Calculated properties

Task: estimate the DFT (PBEsol) result for a single Sn adatom on Mo(100).
Answer: nearest-neighbor Mo distance at the saddle point of the minimum-barrier hop 2.64 Å, vertical distance above the clean surface's outermost atom at the saddle of the minimum-barrier hop 1.41 Å, q$_{Bader}$(TS), lowest-barrier hop -0.16 e and magnitude of the adatom's Hirshfeld magnetic moment (spin only) at the easiest hop's transition state 0.00 Bohr magnetons